Computed values

crystal; symmetry; system; method; result
triclinic AlCl5Y4; P-1; neutral vacant yttrium site (next to 2 Al and 4 Cl), supercell size: 30 atoms; r²SCAN; "mean outward NN displacement Δr around the defect 0.009 angstrom; maximum atomic displacement in the host lattice 0.570 angstrom"
cubic CuS4Zn3; P-43m; -; DFT-LDA; compression modulus 88 GPa